crystal & space group & method & transverse speed of sound in a polycrystal [km/s] & elastic Debye temperature [K] \\
\hline
orthorhombic Ga$_2$B$_4$N$_3$P$_3$ & C222 & PBEsol & 5.263 & 797.0 \\
Sr2NiAu3Zn4 & Amm2 & MACE-MPA-0 (machine-learned potential) & 1.429 & 173.4 \\
HfCu3SeS3 & R3m & PET-MAD-S 1.6 (machine-learned potential) & 1.888 & 224.6 \\
monoclinic Pt$_{10}$PdAu & C2/m & PET-OMat-S (machine-learned potential) & 1.444 & 194.6 \\
monoclinic LuAgSe$_2$ & P2/m & PBEsol & 1.664 & 191.7 \\
monoclinic Cs$_2$LaBiS$_4$ & P2/m & PBEsol & 2.079 & 220.4 \\
orthorhombic Rh$_6$Cu$_3$Sn$_2$Si & Immm & PET-OMat-S (machine-learned potential) & 2.524 & 348.1 \\
monoclinic Cd$_2$Hg$_2$Se$_2$STe & Pm & PBEsol & 1.434 & 156.8 \\